Relaxed structures from a DFT study of H2O2 adsorbed on Si(111), with one Cl on each top Si atom

They can include metastable forms and reference structures, such as a clean host or a free molecule. Learned potentials proposed many of the starting structures, and made any amorphous part.

A slab (Cl9H11O2Si54), relaxed in r2SCAN+rVV10 with the first 27 atoms held:
76
Lattice="11.531 0 0 -5.7655 9.9862 0 0 0 28" pbc="T T F"
H 1.921 1.11 5
H 5.765 1.11 5
H 9.609 1.11 5
H 0 4.439 5
H 3.843 4.439 5
H 7.687 4.439 5
H -1.922 7.767 5
H 1.921 7.767 5
H 5.765 7.767 5
Si 1.922 1.11 6.495
Si 5.766 1.11 6.495
Si 9.609 1.11 6.495
Si 0 4.438 6.495
Si 3.844 4.438 6.495
Si 7.687 4.438 6.495
Si -1.922 7.767 6.495
Si 1.922 7.767 6.495
Si 5.766 7.767 6.495
Si 0 0 7.28
Si 3.844 0 7.28
Si 7.687 0 7.28
Si -1.922 3.329 7.28
Si 1.922 3.329 7.28
Si 5.766 3.329 7.28
Si -3.844 6.657 7.28
Si 0 6.657 7.28
Si 3.844 6.657 7.28
Si 0 0 9.629
Si 3.844 -0.001 9.628
Si 7.688 0 9.629
Si -1.921 3.328 9.629
Si 1.921 3.328 9.628
Si 5.766 3.328 9.628
Si -3.843 6.658 9.629
Si 0 6.657 9.628
Si 3.844 6.658 9.629
Si 0.001 2.218 10.417
Si 3.844 2.219 10.413
Si 7.689 2.219 10.415
Si -1.921 5.547 10.415
Si 1.922 5.547 10.413
Si 5.766 5.547 10.415
Si -3.843 8.876 10.417
Si 0.001 8.875 10.414
Si 3.845 8.876 10.416
Si 0.001 2.217 12.773
Si 3.844 2.215 12.766
Si 7.688 2.216 12.77
Si -1.921 5.548 12.77
Si 1.92 5.549 12.768
Si 5.766 5.55 12.771
Si -3.843 8.877 12.773
Si 0 8.874 12.768
Si 3.844 8.877 12.772
Si 1.924 1.109 13.546
Si 5.766 1.106 13.539
Si 9.61 1.109 13.545
Si 0.001 4.436 13.541
Si 3.843 4.436 13.529
Si 7.689 4.436 13.535
Si -1.921 7.766 13.543
Si 1.923 7.767 13.541
Si 5.767 7.768 13.543
Cl 1.941 1.115 15.606
Cl 5.758 1.106 15.598
Cl 9.604 1.111 15.605
Cl 0.001 4.438 15.603
Cl 3.824 4.438 15.598
Cl 7.703 4.443 15.604
Cl -1.919 7.768 15.603
Cl 1.922 7.767 15.602
Cl 5.767 7.761 15.605
H 5.705 3.463 17.138
O 5.786 3.287 18.087
O 4.575 2.52 18.315
H 4.075 3.144 18.855

A slab (Cl9H11O2Si54), relaxed in r2SCAN+rVV10 with the first 27 atoms held:
76
Lattice="11.531 0 0 -5.7655 9.9862 0 0 0 28" pbc="T T F"
H 1.921 1.11 5
H 5.765 1.11 5
H 9.609 1.11 5
H 0 4.439 5
H 3.843 4.439 5
H 7.687 4.439 5
H -1.922 7.767 5
H 1.921 7.767 5
H 5.765 7.767 5
Si 1.922 1.11 6.495
Si 5.766 1.11 6.495
Si 9.609 1.11 6.495
Si 0 4.438 6.495
Si 3.844 4.438 6.495
Si 7.687 4.438 6.495
Si -1.922 7.767 6.495
Si 1.922 7.767 6.495
Si 5.766 7.767 6.495
Si 0 0 7.28
Si 3.844 0 7.28
Si 7.687 0 7.28
Si -1.922 3.329 7.28
Si 1.922 3.329 7.28
Si 5.766 3.329 7.28
Si -3.844 6.657 7.28
Si 0 6.657 7.28
Si 3.844 6.657 7.28
Si 0 -0.001 9.628
Si 3.844 0 9.629
Si 7.688 0 9.629
Si -1.922 3.329 9.628
Si 1.922 3.329 9.628
Si 5.766 3.328 9.629
Si -3.843 6.657 9.628
Si 0 6.658 9.629
Si 3.844 6.658 9.628
Si 0 2.219 10.412
Si 3.845 2.219 10.415
Si 7.688 2.218 10.417
Si -1.921 5.548 10.414
Si 1.923 5.548 10.414
Si 5.767 5.547 10.415
Si -3.843 8.876 10.415
Si 0.001 8.876 10.416
Si 3.844 8.876 10.416
Si 0 2.216 12.766
Si 3.846 2.217 12.77
Si 7.688 2.218 12.772
Si -1.923 5.549 12.769
Si 1.922 5.549 12.77
Si 5.768 5.549 12.77
Si -3.843 8.875 12.769
Si 0.001 8.876 12.772
Si 3.844 8.876 12.772
Si 1.923 1.108 13.537
Si 5.767 1.108 13.544
Si 9.611 1.109 13.543
Si 0 4.436 13.531
Si 3.846 4.438 13.535
Si 7.688 4.437 13.541
Si -1.92 7.767 13.542
Si 1.923 7.767 13.544
Si 5.767 7.767 13.544
Cl 1.902 1.101 15.6
Cl 5.76 1.111 15.604
Cl 9.623 1.111 15.604
Cl 0 4.44 15.598
Cl 3.865 4.447 15.603
Cl 7.69 4.438 15.603
Cl -1.921 7.767 15.603
Cl 1.924 7.76 15.604
Cl 5.769 7.767 15.603
H 1.988 3.302 17.141
O 1.951 3.357 18.108
O 0.928 2.368 18.39
H 0.19 2.942 18.634

A slab (Cl9H11O2Si54), relaxed in r2SCAN+rVV10 with the first 27 atoms held:
76
Lattice="11.531 0 0 -5.7655 9.9862 0 0 0 28" pbc="T T F"
H 1.921 1.11 5
H 5.765 1.11 5
H 9.609 1.11 5
H 0 4.439 5
H 3.843 4.439 5
H 7.687 4.439 5
H -1.922 7.767 5
H 1.921 7.767 5
H 5.765 7.767 5
Si 1.922 1.11 6.495
Si 5.766 1.11 6.495
Si 9.609 1.11 6.495
Si 0 4.438 6.495
Si 3.844 4.438 6.495
Si 7.687 4.438 6.495
Si -1.922 7.767 6.495
Si 1.922 7.767 6.495
Si 5.766 7.767 6.495
Si 0 0 7.28
Si 3.844 0 7.28
Si 7.687 0 7.28
Si -1.922 3.329 7.28
Si 1.922 3.329 7.28
Si 5.766 3.329 7.28
Si -3.844 6.657 7.28
Si 0 6.657 7.28
Si 3.844 6.657 7.28
Si 0 0 9.628
Si 3.845 0 9.628
Si 7.687 0 9.629
Si -1.921 3.329 9.628
Si 1.922 3.329 9.628
Si 5.766 3.328 9.628
Si -3.843 6.657 9.628
Si 0 6.658 9.628
Si 3.844 6.657 9.628
Si 0.001 2.219 10.415
Si 3.845 2.218 10.414
Si 7.689 2.219 10.415
Si -1.921 5.548 10.415
Si 1.922 5.548 10.413
Si 5.767 5.547 10.414
Si -3.842 8.876 10.414
Si 0.001 8.876 10.418
Si 3.845 8.876 10.414
Si 0.001 2.219 12.77
Si 3.845 2.217 12.769
Si 7.688 2.217 12.77
Si -1.919 5.548 12.77
Si 1.922 5.547 12.767
Si 5.765 5.548 12.769
Si -3.84 8.878 12.768
Si 0.002 8.876 12.774
Si 3.842 8.877 12.769
Si 1.923 1.109 13.541
Si 5.767 1.109 13.543
Si 9.611 1.11 13.541
Si 0.002 4.437 13.542
Si 3.843 4.436 13.536
Si 7.689 4.438 13.535
Si -1.92 7.766 13.543
Si 1.925 7.764 13.544
Si 5.767 7.769 13.532
Cl 1.926 1.11 15.601
Cl 5.766 1.118 15.604
Cl 9.611 1.109 15.602
Cl 0.003 4.438 15.602
Cl 3.824 4.448 15.599
Cl 7.697 4.431 15.603
Cl -1.924 7.763 15.604
Cl 1.934 7.757 15.605
Cl 5.779 7.768 15.599
H 5.718 5.447 17.152
O 5.769 5.589 18.109
O 4.379 5.875 18.409
H 4.425 6.826 18.571

A slab (Cl9H11O2Si54), relaxed in r2SCAN+rVV10 with the first 27 atoms held:
76
Lattice="11.531 0 0 -5.7655 9.9862 0 0 0 28" pbc="T T F"
H 1.921 1.11 5
H 5.765 1.11 5
H 9.609 1.11 5
H 0 4.439 5
H 3.843 4.439 5
H 7.687 4.439 5
H -1.922 7.767 5
H 1.921 7.767 5
H 5.765 7.767 5
Si 1.922 1.11 6.495
Si 5.766 1.11 6.495
Si 9.609 1.11 6.495
Si 0 4.438 6.495
Si 3.844 4.438 6.495
Si 7.687 4.438 6.495
Si -1.922 7.767 6.495
Si 1.922 7.767 6.495
Si 5.766 7.767 6.495
Si 0 0 7.28
Si 3.844 0 7.28
Si 7.687 0 7.28
Si -1.922 3.329 7.28
Si 1.922 3.329 7.28
Si 5.766 3.329 7.28
Si -3.844 6.657 7.28
Si 0 6.657 7.28
Si 3.844 6.657 7.28
Si 0.001 0 9.628
Si 3.845 -0.001 9.628
Si 7.688 0 9.629
Si -1.921 3.329 9.629
Si 1.922 3.329 9.628
Si 5.766 3.328 9.629
Si -3.843 6.657 9.628
Si 0 6.658 9.628
Si 3.844 6.657 9.629
Si 0.001 2.219 10.416
Si 3.845 2.218 10.414
Si 7.689 2.219 10.416
Si -1.921 5.547 10.416
Si 1.922 5.548 10.414
Si 5.766 5.547 10.415
Si -3.842 8.877 10.413
Si 0.002 8.876 10.418
Si 3.845 8.876 10.415
Si 0.002 2.22 12.771
Si 3.845 2.216 12.768
Si 7.688 2.218 12.771
Si -1.92 5.549 12.772
Si 1.922 5.547 12.768
Si 5.765 5.549 12.772
Si -3.84 8.878 12.768
Si 0.002 8.875 12.774
Si 3.843 8.879 12.77
Si 1.923 1.109 13.542
Si 5.767 1.109 13.544
Si 9.611 1.111 13.542
Si 0.002 4.437 13.544
Si 3.843 4.434 13.534
Si 7.688 4.438 13.538
Si -1.921 7.766 13.545
Si 1.925 7.765 13.543
Si 5.768 7.771 13.534
Cl 1.926 1.109 15.602
Cl 5.766 1.115 15.604
Cl 9.612 1.11 15.604
Cl 0.002 4.438 15.603
Cl 3.816 4.442 15.598
Cl 7.696 4.434 15.606
Cl -1.922 7.764 15.604
Cl 1.931 7.761 15.606
Cl 5.793 7.773 15.598
H 5.675 5.351 17.255
O 5.683 5.754 18.136
H 4.235 6.963 18.126
O 4.271 6.017 18.325

A slab (Cl9H11O2Si54), relaxed in r2SCAN+rVV10 with the first 27 atoms held:
76
Lattice="11.531 0 0 -5.7655 9.9862 0 0 0 28" pbc="T T F"
H 1.921 1.11 5
H 5.765 1.11 5
H 9.609 1.11 5
H 0 4.439 5
H 3.843 4.439 5
H 7.687 4.439 5
H -1.922 7.767 5
H 1.921 7.767 5
H 5.765 7.767 5
Si 1.922 1.11 6.495
Si 5.766 1.11 6.495
Si 9.609 1.11 6.495
Si 0 4.438 6.495
Si 3.844 4.438 6.495
Si 7.687 4.438 6.495
Si -1.922 7.767 6.495
Si 1.922 7.767 6.495
Si 5.766 7.767 6.495
Si 0 0 7.28
Si 3.844 0 7.28
Si 7.687 0 7.28
Si -1.922 3.329 7.28
Si 1.922 3.329 7.28
Si 5.766 3.329 7.28
Si -3.844 6.657 7.28
Si 0 6.657 7.28
Si 3.844 6.657 7.28
Si 7.706 0.002 9.62
Si -1.921 3.327 9.622
Si 1.915 3.34 9.631
Si 5.75 3.346 9.631
Si 0.011 6.647 9.63
Si 7.685 6.641 9.635
Si 3.85 6.658 9.646
Si -5.755 9.978 9.639
Si -1.929 9.979 9.606
Si 0.006 8.883 10.349
Si -0.002 2.216 10.41
Si 3.831 2.205 10.381
Si 7.675 2.229 10.38
Si -1.915 5.541 10.414
Si -3.828 8.853 10.416
Si 3.856 8.874 10.446
Si 1.932 5.554 10.459
Si 5.765 5.557 10.482
Si 3.781 2.193 12.719
Si 7.594 2.306 12.716
Si 0.022 8.918 12.671
Si -0.029 2.191 12.761
Si -1.899 5.538 12.769
Si 1.922 5.557 12.839
Si -3.721 8.82 12.76
Si 3.657 9.045 12.801
Si 5.744 5.542 12.869
Si 1.883 1.046 13.525
Si 5.722 1.131 13.496
Si 9.478 1.257 13.506
Si 0.008 4.404 13.548
Si 7.687 4.46 13.539
Si -1.792 7.762 13.499
Si 1.848 7.804 13.545
Si 3.818 4.369 13.568
O 4.912 8.643 13.773
Si 6.155 7.616 13.862
O 4.108 6.672 15.357
Cl -1.594 7.751 15.548
Cl 1.845 1.019 15.585
Cl 5.745 1.117 15.554
Cl 9.55 1.178 15.57
Cl 3.748 3.864 15.592
Cl 7.732 4.291 15.597
Cl 0.008 4.404 15.613
Cl 1.629 8.121 15.585
H 3.945 7.529 15.766
Cl 6.796 7.592 15.808
H 4.169 6.038 16.08

A slab (Cl9H11O2Si54), relaxed in r2SCAN+rVV10 with the first 27 atoms held:
76
Lattice="11.531 0 0 -5.7655 9.9862 0 0 0 28" pbc="T T F"
H 1.921 1.11 5
H 5.765 1.11 5
H 9.609 1.11 5
H 0 4.439 5
H 3.843 4.439 5
H 7.687 4.439 5
H -1.922 7.767 5
H 1.921 7.767 5
H 5.765 7.767 5
Si 1.922 1.11 6.495
Si 5.766 1.11 6.495
Si 9.609 1.11 6.495
Si 0 4.438 6.495
Si 3.844 4.438 6.495
Si 7.687 4.438 6.495
Si -1.922 7.767 6.495
Si 1.922 7.767 6.495
Si 5.766 7.767 6.495
Si 0 0 7.28
Si 3.844 0 7.28
Si 7.687 0 7.28
Si -1.922 3.329 7.28
Si 1.922 3.329 7.28
Si 5.766 3.329 7.28
Si -3.844 6.657 7.28
Si 0 6.657 7.28
Si 3.844 6.657 7.28
Si 3.833 0.006 9.627
Si -1.918 3.326 9.626
Si 1.919 3.331 9.627
Si 5.759 3.335 9.629
Si -3.834 6.653 9.631
Si 0.003 6.656 9.625
Si 3.854 6.652 9.635
Si -5.758 9.98 9.635
Si 1.931 9.98 9.621
Si 0.002 2.215 10.414
Si 3.837 2.226 10.423
Si 7.683 2.216 10.386
Si -1.913 5.543 10.417
Si 1.926 5.549 10.412
Si 5.783 5.55 10.437
Si -3.839 8.863 10.436
Si -0.004 8.884 10.382
Si 3.855 8.869 10.426
Si 7.633 2.239 12.724
Si -0.066 8.918 12.717
Si -0.018 2.213 12.767
Si 3.801 2.252 12.783
Si -1.902 5.537 12.771
Si 5.816 5.496 12.798
Si 1.921 5.576 12.763
Si -3.789 8.87 12.797
Si 3.605 9.006 12.765
Si 5.723 1.135 13.531
Si 9.534 1.198 13.515
Si 0.025 4.43 13.54
Si 7.724 4.394 13.532
Si -1.883 7.76 13.531
Si 1.783 7.797 13.509
Si 1.899 1.103 13.562
Si 3.844 4.475 13.561
Si 6.108 7.566 13.814
O 4.699 8.335 13.777
Cl 1.906 1.095 15.622
Cl 5.757 1.116 15.588
Cl 9.597 1.08 15.57
Cl 7.791 4.239 15.585
Cl 0.038 4.421 15.598
Cl 3.848 4.499 15.621
Cl -1.697 7.782 15.582
Cl 1.903 7.788 15.561
Cl 6.498 7.373 15.816
H 4.279 7.158 17.201
O 3.797 7.124 18.033
H 4.458 6.859 18.678
